Crystal & Case & Method & Remark & Core-level Cl 2p3/2 binding-energy shift (relative to Cl bonded to Si in gaseous SiMe2Cl2) [eV] & Initial-state part of the Cl 2p3/2 shift (relative to Cl bonded to Si in gaseous SiMe2Cl2) [eV] & Final-state (screening) part of the Cl 2p3/2 shift (relative to Cl bonded to Si in gaseous SiMe2Cl2) [eV] \\
\hline
(1̄11)-oriented monoclinic HfO₂ after surface hydroxylation (2.3 × 10¹⁴ terminal and 2.3 × 10¹⁴ bridging OH groups/cm²) & Cl atom (bonded to Hf of the surface; accepting an H bond from O) of reacted SiMe2Cl2 (split into C2H6ClSi (on Hf and O) and Cl (on Hf)), coverage 0.76 per nm² & r²SCAN ΔSCF on r²SCAN+rVV10 geometries & not checked against measurements; other products may be lower & -2.91 & -1.42 & -1.49 \\